First-principles data

crystal & symmetry & case & method & static permittivity \\
\hline
NaLi$_{2}$BiBr$_{6}$ & R-3, #148 & +2.25% biaxial strain in the (0001) plane, other dimensions held & DFT (r2SCAN) & 13 \\
BeCd$_{4}$S$_{5}$ & I-4, #82 & at 2 GPa & r2SCAN+D4 & 9 \\